Simulation summary

Crystal & Symmetry & Functional & net spin moment [Bohr magnetons per atom] \\
\hline
Ba3PdIn & C2/m & r2SCAN & 0.02 \\
monoclinic Sr$_2$Ag(BO$_3$)$_2$ & #12 & r2SCAN & 0.00 \\
Rb3CaCe2S6 & C2/m & r²SCAN+rVV10 & 0.00 \\
monoclinic TcBr$_3$Cl & #9 & r²SCAN+rVV10 & 0.00 \\
tetragonal NpPu$_4$O$_{10}$ & #87 & r2SCAN & 1.27 \\
monoclinic Ni$_5$Rh$_2$Cu$_2$ & #12 & r2SCAN & 0.62 \\
monoclinic Gd$_3$Fe$_4$AmO$_{12}$ & #6 & r²SCAN+U & 0.05 \\
cubic NpPu$_3$S$_4$ & #221 & r2SCAN & 2.65 \\
rhombohedral K$_2$Zn$_3$ScF$_{12}$ & #166 & r2SCAN & 0.00 \\
monoclinic KHgPdCl$_6$ & #5 & r²SCAN+rVV10 & 0.00 \\
monoclinic WFeP & #11 & r2SCAN & 0.02 \\
tetragonal Ti$_2$MnAl & #123 & r2SCAN & 0.00 \\
Tl2CuHgCl6 & C2/m & r²SCAN+U+rVV10 & 0.00 \\
tetragonal Rh$_2$Pt$_9$Ag & #123 & r2SCAN & 0.00 \\
tetragonal La$_8$PdGe$_5$ & #82 & r2SCAN & 0.00 \\
tetragonal La$_2$ScAl & #99 & r2SCAN & 0.00 \\